[HISS] barium gallium silicide Ba3Ga2Si2 (C2/m), Al substituting for Si, 1 out of 10: density of states within about 0.4 eV of the Fermi energy = 0.311 states/eV per atom